Zr$_6$C$_2$O in No. 136 by r²SCAN → heat of formation -1.17 eV per atom